Computed values

1. bare molybdenum(110), inhibitor layer of pivalic acid (bound by tBuCOOH → C5H9O* + O* + ½ H2), lateral cell area 1.54 nm², 0.7 molecules per square nanometre: r2SCAN+rVV10 (remark: the first product reacted further) mean length of the C-Mo bonds to the surface 2.28 Å, mean length of the O-Mo bonds to the surface 2.21 Å, mean Bader charge of a molecule's largest adsorbed fragment -1.20 e, change in the cell's dipole moment from the uninhibited surface (positive if its positive end points outward) 0.36 e Å